First-principles data

| compound | symmetry | case | method | remark | formation energy from the elements [eV atom⁻¹] | measured |
|---|---|---|---|---|---|---|
| AlSb | Cm | initial symmetry: Cm (No. 8) | DFT (r2SCAN) | doubtful: it includes the strain energy of another functional's geometry | 0.13 | AlSb (F-43m): formation enthalpy -50.4 kJ/mol (298 K) |
| NbReS4 | P-6m2 | - | DFT (LDA) | doubtful: it includes the strain energy of another functional's geometry | -0.86 | - |
| KScZr2O6 | Pmm2 | - | DFT (r2SCAN) | - | -3.33 | - |
| CuPt-ordered In0.5Ga0.5Sb | R3m | - | DFT-PBEsol | - | -0.07 | - |
| Cs3Mn2VO8 | P-3m1 | - | PBE+U | - | -1.83 | - |
| Ba3Zr2SnO9 | Cmmm | - | DFT (r2SCAN) | doubtful: it includes the strain energy of another functional's geometry | -3.23 | - |
| Y3GaC | Pm-3m | - | DFT (r2SCAN) | - | -0.66 | - |
| Bi2Si3O9 | P63/m | - | PBE+D3(BJ) | - | -2.32 | - |
| CdCu3Sn2O8 | Imm2 | - | MACE-MPA-0 (machine-learned potential) | - | -1.18 | - |
| HfZr2TiO8 | P2/m | - | DFT-PBEsol | - | -3.37 | - |
| SbInSeTe2 | R3m | - | PET-OMAD-S (machine-learned potential) | doubtful: it includes the strain energy of another functional's geometry | -0.25 | - |
| ScVAs2 | R-3m | - | revPBE | doubtful: it includes the strain energy of another functional's geometry | -0.75 | - |